DFT results

Mo(NtBu)2(NMe2)2 adsorbed on amorphous SiO2 with 4.1 Si-CH3 per nm², intact molecule, surface coverage 0.34 nm^-2 | rev-vdW-DF2//r2SCAN+rVV10 (remark: not checked against measurements; one small patch, and a learned potential made the glass) | E_ads (negative for stable adsorption) -0.78 eV
InGaZnO4 in the amorphous phase, O atom (neighbours Ga at 1.85 Å (which has 4 O), Zn at 2.05 Å (4 O), In at 2.20 Å (5 O), Zn at 2.26 Å (4 O); 2.93 Å from the defect) at an O vacancy holding one H (charge +1; as H on metal; the missing O was bonded to 2 Ga and 1 Zn; nearest metals Ga at 1.9 Å, Zn at 2.4 Å, Ga at 2.9 Å, Ga at 3.0 Å and In at 3.5 Å) | LAK on r2SCAN geometries (remark: such values missed their lab check; a learned potential made the glass) | ¹⁷O quadrupolar coupling constant C_Q -1.36 MHz | electric-field-gradient (EFG) asymmetry η 0.40